| formula | symmetry | system | theory | remark | resonant phonon-scattering frequency [THz] |
|---|---|---|---|---|---|
| C | Fd-3m, No. 227 | substitutional gallium dopant, charge -1 | PBEsol (partly with r²SCAN force constants) + T-matrix | not checked against measurements | 8.2 |
| 4H-SiC | - | cobalt-on-silicon substitution, 4H polytype, hexagonal (h) Si site, charge -2, 3 unpaired electrons | HSE06 (partly with r²SCAN force constants) + T-matrix | not checked against measurements; the defect's scattering is probably a little low; a weak resonance can come from the cell's size; leaves out scattering by the defect's spin or reorientation; from a small supercell, whose images affect the defect strongly | 5.8 |
| sapphire (Al2O3) | - | zinc interstitial, charge +2 | r²SCAN + T-matrix | not checked against measurements; the defect's scattering is probably a little low; a weak resonance can come from the cell's size | 4.4 |
| wurtzite AlN | P63mc | Fe on Al's site, charge -1, 4 unpaired electrons | r²SCAN + T-matrix | not checked against measurements; the defect's scattering is probably a little low; a weak resonance can come from the cell's size; leaves out scattering by the defect's spin or reorientation | 3.8 |
| zinc-blende GaAs | F-43m | O on As's site, charge +1 | HSE06 (partly with r²SCAN force constants) + T-matrix | not checked against measurements; the defect's scattering is probably a little low; a weak resonance can come from the cell's size | 3.6 |